{"compound": "LuNi7O12", "space_group": "Im-3", "method": "PBEsol+DMFT at 600 K, paramagnetic", "largest equal-time local moment ⟨m_z²⟩^(1/2) from dynamical mean-field theory (DMFT) [μB]": 1.43, "largest long-lived local moment along one axis in paramagnetic DMFT [μB]": 1.11, "paramagnetic DFT+DMFT gap [eV]": 0.0}
{"compound": "V2MoO4", "space_group": "P4_122", "method": "r²SCAN+U", "bulk modulus B0 [GPa]": 184}
{"compound": "K3TiMn2As3S", "space_group": "Cm", "method": "HSE", "mean altermagnetic spin-splitting energy calculated with the HSE06 hybrid functional [eV]": 0.359}
{"compound": "AlNbIrTe5", "space_group": "P-1", "method": "r²SCAN+rVV10", "V/N [Å³/atom]": 27.1}
{"compound": "LiReO4", "space_group": "P63mc", "experimental value": "LiReO4 (phase not stated): density 4.61 g/cm³", "method": "r²SCANh", "calculated minimum direct band gap [eV]": 5.83, "mass per unit volume [g/cm3]": 2.86, "energy relative to competing phases [meV per atom]": 17}
{"compound": "GaVO2", "space_group": "R-3m", "method": "r²SCAN", "magnetic moment per atom [μ_B/atom]": 0.00}
{"compound": "MgAlPO", "space_group": "P2", "method": "r²SCAN+rVV10", "V/N [Å³/atom]": 15.3}
{"compound": "Hf7ZrC8", "space_group": "Fm-3m", "method": "r²SCAN", "ΔEf [eV/atom]": -1.07}
{"compound": "SrTi2H6", "space_group": "Cmcm", "method": "r²SCAN", "largest atomic magnetic moment [μB]": 0.69, "saturation magnetization [T]": 0.00, "lowest energy among non-FM spin configurations, referenced to FM [meV per magnetic atom]": -73}
{"compound": "NbMnBe2", "space_group": "R-3m", "system": "j: 0.38, double counting: fixed, bands: r2scan, kelvin: 600", "method": "r²SCAN+DMFT at 600 K with J = 0.38 eV and a fixed double counting", "magnetic-ion character at the poorer band edge in DMFT, set to 0 if gapless or if a wide band determines the gap [%]": 0.00}
{"compound": "YCu3InTc3O12", "space_group": "R-3", "method": "r²SCAN+U", "E(lowest collinear) − E(noncollinear) [meV per magnetic atom]": 3.7, "energy gain of noncollinear order at fixed geometry [meV per magnetic atom]": 2.3, "stabilisation energy of non-coplanar magnetic order with respect to the lowest-energy planar or collinear order [meV per magnetic atom]": 0.0, "energy gain of the lowest magnetic state found (collinear or noncollinear) over the trial's own order [meV per magnetic atom]": 3.7, "angle between the nearest non-collinear spins [°]": 139, "net moment per magnetic atom from an unconstrained noncollinear calculation [μB]": 0.62}
{"compound": "Ba2SrSn6", "space_group": "P-31m", "method": "r²SCAN", "ΔEf [eV/atom]": -0.66}
{"compound": "Zr2O2Te", "space_group": "I4/mmm", "method": "r²SCAN", "bulk modulus B0 [GPa]": 152}
{"compound": "LiMgH3", "space_group": "C2/m", "method": "r²SCAN", "magnetic moment per atom [μ_B/atom]": 0.00}
{"compound": "Er(OH)Se", "space_group": "P63mc", "method": "r²SCAN+rVV10", "remark": "4f levels left out", "calculated Eg [eV]": 2.73}
{"compound": "In2MoO3", "space_group": "P3", "method": "PET-MAD, harmonic, on a structure that the potential relaxed and DFT didn't", "frequency of the softest zone-centre optic mode with a machine-learning interatomic potential (negative when imaginary) [cm^-1]": -16, "maximum phonon frequency at Γ from a machine-learned interatomic potential (no NAC) [cm^-1]": 784, "phonon ω_min over cell-doubling q (ML potential, < 0 if imaginary) [cm^-1]": -16, "frequency of the most unstable phonon mode with a machine-learned interatomic potential (negative, or 0 if all modes are stable) [cm^-1]": -16, "highest phonon wavenumber calculated with a machine-learning force field [cm^-1]": 784}